DFT results

[r2SCAN on HSE06 geometries] gallium nitride (GaN), B_Ga–Fe_Ga center, charge 0, spin 5/2, about C1 symmetry, nucleus: Ga with 4 N at 1.95 to 1.96 Å, 3.22 Å from the atom with the most spin: ⁶⁹Ga quadrupolar coupling constant C_Q = -2.12 MHz, Voronoi spin population of the atom = 0.011 electrons